Computed values

[r²SCAN] V7Al (R-3m), Ga substituting for Al, 1 in 4: substitution energy E_sub = -0.1 eV
[GGA-PBEsol] LaZr₄Se₈ (R-3m, #166), point defect Br_Se (3-fold site), 1/16 substitution: substitution energy E_sub = -0.1 eV